Q: What does r2SCAN+rVV10 give for In$_{5}$As$_{3}$Se$_{3}$ (Pmm2, No. 25)?
A: The energy of formation is -0.49 eV/atom.

Task: estimate the r2SCAN+U result for MnTiO$_{4}$ (Pmc2$_{1}$, No. 26).
Answer: energy of formation -2.52 eV/atom

Q: What does r2SCAN meta-GGA give for Ni$_{2}$FeS$_{3}$ (P$\bar{6}$2m, No. 189)?
A: The energy of formation is -0.49 eV/atom.

Task: estimate the HSE06+D3 result for B$_{3}$P$_{2}$S (R$\bar{3}$m, No. 166).
Answer: energy of formation -0.44 eV/atom

Q: What does r2SCAN meta-GGA give for ZnBe2Te3 (I-4m2)?
A: The energy of formation is -0.48 eV/atom.

Q: What does r2SCAN+rVV10 give for CaGe$_{5}$P$_{6}$Se$_{17}$S (Pc, No. 7)?
A: The energy of formation is -0.32 eV/atom.

Task: estimate the r2SCAN meta-GGA result for SnIF (P2$_{1}$, No. 4).
Answer: energy of formation -1.45 eV/atom

Q: What does optB86b-vdW give for KAuBiBr (C2/m, No. 12)?
A: The energy of formation is -0.66 eV/atom.

Q: What does r2SCAN meta-GGA give for ScMnPd2 (P4/mmm)?
A: The energy of formation is -0.71 eV/atom.

Q: What does r2SCAN+rVV10 give for S6SeSi2Sn4Te (P1, No. 1)?
A: The energy of formation is -0.54 eV/atom.

Task: estimate the r2SCAN meta-GGA result for β-NaGaO$_{2}$.
Answer: energy of formation -2.06 eV/atom

Q: What does r2SCAN meta-GGA give for Zr$_{4}$Nb$_{4}$C$_{3}$N$_{5}$ (P4mm, No. 99)?
A: The energy of formation is -1.35 eV/atom.